Formula; Space group; System; Theory; Density of states within about 0.2 eV of the Fermi level [states/eV per atom]
CuPtSb; F-43m; (110) surface plane, 8.6 Å thick; HSEsol; 0.400
Zr3C2N; P-3m1; (10-10) surface plane, 11.4 Å thick; r²SCAN+SOC; 0.389
CoCu7; P21/m; (010) surface, 3.7 Å film; DFT-PBEsol; 0.552
Sc5As4Se; Immm; -; DFT-HSE06; 0.173